Task: estimate the r2SCAN result for an O atom (bonded to 2 Ga and 1 Zn; 2.48 Å from the defect) at an O vacancy holding one H (charge -1; as H on metal; the missing O was bonded to 3 Ga; nearest metals Ga at 1.9 Å, Ga at 2.4 Å, Ga at 2.5 Å, Ga at 2.7 Å and Zn at 3.4 Å) in a-InGaZnO4 cooled at a rate of 3 × 10¹² K/s (remark: not checked against measurements; a learned potential made the glass; it may ionize in a larger cell; metals trap two of the electrons, and in HSE06 such forms are almost never as stable as charge +1; without the cell's charged background, about 0.2 eV higher per unit of positive charge; with the core hole its sign may differ).
Answer: initial-state O 1s binding energy relative to the average for oxygen in the defect-free film 0.05 eV and initial-state ΔBE(O 1s) vs. the same atom without the defect -0.19 eV